First-principles data

[harmonic transition-state theory on optB88-vdW//rev-vdW-DF2] surface reaction cyclo[CCCHCHCHCH](a) → CCHCHCHCHC(a) on the Ir(100) facet (remark: the same calculation in rev-vdW-DF2 missed its lab check on barriers): log10 of the forward rate constant in s⁻¹ (200 °C) = -4.8, log10 of the forward rate constant in s⁻¹ (300 °C) = -1.7, log10 of the forward rate constant in s⁻¹ (400 °C) = 0.5, log10 of the backward rate constant in s⁻¹ (300 °C) = 2.1
[HSE06 on r²SCAN geometries] amorphous oxide with a metal composition of In:Ga:Zn = 1:1:2, Zn atom (bonded to 4 O; 3.44 Å from the defect) at an O vacancy holding two H (charge 0; as two H on metals; the missing O was bonded to 2 In and 2 Zn; nearest metals Zn at 1.8 Å, In at 2.2 Å, In at 2.4 Å, Zn at 2.6 Å and Ga at 3.3 Å) (remark: such values missed their lab check; a learned potential made the glass): quadrupole coupling C_Q of ⁶⁷Zn = 42.2 MHz
[r²SCAN] monoclinic hafnium dioxide (P2_1/c), N-Sn pair (N(i)–Sn(Hf)), charge +1, atom: N with 2 O at 1.46 to 1.52 Å and 2 Hf at 2.15 to 2.43 Å, part of the defect: Bader charge of N (ground state) = -0.16 e
[rev-vdW-DF2] α-cristobalite SiO2(101) with 4.9 single silanols per nm², band of the Si-O stretch of OH bonded to Si (the lower in wavenumber of 2 such; 2 modes per cell) at the reacting site after the step O-Ru(C5H5)* + HCOOH → O-Ru(O2CH)* + CpH (earlier: RuCp2 binds at O-H and loses Cp as CpH), 1.6 nm² cell (remark: not checked against measurements; the product may have lower forms): infrared intensity (per cell, field normal to the surface) = 4.1 km/mol
[DD-r²SCAN] beta-Ga2O3 (C2/m), Zr on Ga's site next to a vacancy of Ga, in its lowest form at each charge (remark: the supercell may bias an open shell's anisotropy; not checked against measurements): slope of the formation energy with tensile biaxial strain in the (001) plane (charge 0) = -50 meV/%, slope of the formation energy with tensile strain under uniaxial stress along [100] (charge 0) = -41 meV/%
[G0W0@ωB97X-D3(BJ)//ωB97X-D3(BJ)] gaseous GeCl2(NH2)2, name: diaminodichlorogermane (remark: not checked against measurements): binding energy of occupied level 11 (counted from the highest, with levels of like energy grouped) = 24.7 eV, binding energy of occupied level 12 (counted from the highest, with levels of like energy grouped) = 25.3 eV, binding energy of occupied level 13 (counted from the highest, with levels of like energy grouped) = 27.1 eV, binding energy of occupied level 14 (counted from the highest, with levels of like energy grouped) = 27.7 eV
[G0W0@ωB97X-D3(BJ)//ωB97X-D3(BJ)] gaseous Zn(OH)(Me-amd), name: (N,N'-dimethylacetamidinato)(hydroxo)zinc (remark: not checked against measurements): binding energy of occupied level 20 (counted from the highest, with levels of like energy grouped) = 21.4 eV, binding energy of occupied level 21 (counted from the highest, with levels of like energy grouped) = 23.2 eV, binding energy of occupied level 22 (counted from the highest, with levels of like energy grouped) = 23.9 eV, binding energy of occupied level 23 (counted from the highest, with levels of like energy grouped) = 26.6 eV, binding energy of occupied level 24 (counted from the highest, with levels of like energy grouped) = 28.9 eV, binding energy of occupied level 25 (counted from the highest, with levels of like energy grouped) = 29.3 eV
[PBE0-D3(BJ) on r²SCAN+rVV10 geometries] Y2O3 in non-crystalline form, one triplet O2 molecule, energetically preferred site in one glass model, centered 2.32 Å from the nearest atom of the unperturbed network, closest approach O–O at 2.40 Å (remark: not checked against measurements; a learned potential made the glass; bonds of the glass change; the search can miss sites where the gas takes an electron or reacts; the gas is partly an ion, which semilocal DFT favours; some of the gas's spin passes to the glass): solution energy (from the free gas, negative if bound) = 1.25 eV